According to r²SCAN, chalcopyrite As2BeSn (I-42d, no. 122) has a frequency of the highest polar LO mode of 526 cm-1.